GFN1-xTB (tight binding) gives ordered Si<sub>0.5</sub>Ge<sub>0.5</sub> [Cm, monoclinic] (under biaxial strain of +3% in the (001) plane, other dimensions fixed) (remark: doubtful: the gap is so narrow that the bands may be inverted) an electron effective mass of 0.27 m_e.